Computed values

When the (010) surface of Au3SnP7 (P21/m) (ending in AuSnP over Au, from the bulk band edges) is calculated with r²SCAN, the ionization energy is 4.38 eV.
We ran HSE06 on the (0001) surface of Mn2Ga2S5 (P-3m1) (ending in S over Ga, from the bulk band edges) and found that its ionization energy is 5.16 eV.
When the (105) surface of silver indium aluminum selenide Ag₃InAl₂Se₆ (I4̄) (top layer InSe, then Se, from the bulk band edges) is calculated with HSE06, the ionization energy is 6.27 eV.
When the (210) surface of KSrPO4 (Pnma) (ending in O over O, from the bulk band edges) is calculated with r²SCAN, the ionization energy is 6.39 eV.
When the (001) surface of barium neodymium cobalt sulfide BaNd₂CoS₅ (I4/mcm) (top layer half a plane of S, then Nd₂S, from the bulk band edges) is calculated with HSE06 (remark: 4f levels left out), the ionization energy is 6.60 eV.
When the (001) surface of tetragonal SrBi₂Ta₂O₉ (top layer 2 O, then Ta, from the bulk band edges) is calculated with r²SCAN, the ionization energy is 6.80 eV.
We ran HSE06 on the (211) surface of B1 C4 Cu1 N4 (P4̄3m) (top layer N, then C (out of 3 C) and N, from the bulk band edges) and found that its ionization energy is 8.48 eV.
We ran r2SCAN+rVV10 on the (100) surface of KAl₂(PO₄)₂(OH)·4H₂O (Pba2) (top layer H, then O, from the bulk band edges) and found that its ionization energy is 6.73 eV.
When the (100) surface of Ba(SCN)2 (C2/c) (ending in S over C, from the bulk band edges) is calculated with r²SCAN, the ionization energy is 6.85 eV.
We ran r²SCAN on the (133̄) surface of sodium tin oxide Na₂SnO₃ (C2/c) (top layer O, then Na₂SnO, from the bulk band edges) and found that its ionization energy is 5.74 eV.
When the (001) surface of BaAl2Se4 (Cccm) (ending in half a plane of Ba over Se, from the bulk band edges) is calculated with r2SCAN+rVV10, the ionization energy is 4.45 eV.
We ran r2SCAN+U on the (10-10) surface of Mg2Mo3O8 (P63mc) (ending in half a plane of O over O, from the bulk band edges) and found that its ionization energy is 6.77 eV.
When the (100) surface of ordered MgSe₀.₇₅S₀.₂₅ (Pmn2₁) (top layer Mg₂Se₂, then Mg₂SeS, from the bulk band edges) is calculated with HSE06, the ionization energy is 6.99 eV.
When the (001) surface of LaC6N9 (Cmcm) (ending in N over 2 C, from the bulk band edges) is calculated with r²SCAN, the ionization energy is 7.27 eV.
We ran HSE06 on the (110) surface of tetragonal perovskite SrHfO₃ (top layer Sr₂O₂, then O, from the bulk band edges) and found that its ionization energy is 5.29 eV.
We ran HSE06 on the (011) surface of Cs3HgBr5 (Pnma) (ending in Br over Br and Hg, from the bulk band edges) and found that its ionization energy is 7.21 eV.
When the (100) surface of gadolinium scandium sulfide GdScS₃ (Pnma) (top layer 2 S, then Gd, from the bulk band edges) is calculated with r²SCAN, the ionization energy is 6.08 eV.
When the (101̄1) surface of niobium oxide Nb₂O₃ (R3̄) (top layer O, then O and 2 Nb, from the bulk band edges) is calculated with HSE06, the ionization energy is 4.02 eV.
When the (001) surface of Cd1 Cu2 Se3 Si1 Te1 (Cm) (top layer half a plane of Cu, then 2 Se, from the bulk band edges) is calculated with r²SCAN, the ionization energy is 4.90 eV.
We ran r2SCAN+U on the (101̄1) surface of Mn1 O8 S2 Sr1 (R3̄) (top layer O, then half a plane of Mn and O, from the bulk band edges) and found that its ionization energy is 7.19 eV.
We ran HSE06 on the (011̄2) surface of skutterudite Co₂Ge₃S₃ (top layer S, then Ge, from the bulk band edges) and found that its ionization energy is 5.00 eV.
We ran r²SCAN on the (11-1) surface of AgTiO(AsO4) (C2/c) (ending in O over Ti, from the bulk band edges) and found that its ionization energy is 6.21 eV.
When the (001) surface of Sr2CuFeO3S (P4/nmm) (ending in half a plane of Cu over S, from the bulk band edges) is calculated with r²SCAN, the ionization energy is 5.03 eV.
We ran HSE06 on the (001) surface of calcium niobium oxide CaNb₂O₆ (C2/m) (top layer half a plane of Ca, then O, from the bulk band edges) and found that its ionization energy is 6.35 eV.